DFT results

Formula; Symmetry; System; Method; Remark; E_vac − E_CBM [eV]
ScIn2N3; Immm; (010) surface, 11.6 Å film; r2SCAN+rVV10+SOC; -; 3.23
ordered Mg0.2Hg0.6Zn0.2Te; R3m; (11-20) face, 4.5 Å thick layer; r2SCAN+D3(BJ); -; 3.45
vanadium telluride VTe2; R3m; sheet, 2L; r2SCAN+D3(BJ); doubtful; 5.01
lithium barium arsenide Li2BaAs2; I4/mmm; (1 0 0) face, 11.2 Å thick layer; HSE06; -; 2.11
silver zinc indium telluride AgZnInTe3; Cm; (0 1 0) face, 6.7 Å thick layer; vdW-DF3-opt1; -; 4.20
BiAsS3; Pnma; (001) surface, 19.5 Å film; r²SCAN; -; 4.58
Sc6TeO12; R-3; (11-20) face, 9.2 Å thick layer; r²SCAN; -; 1.67
InGa2AlO6; R-3; (11-20) surface, 10.3 Å film; HSE03; -; 4.65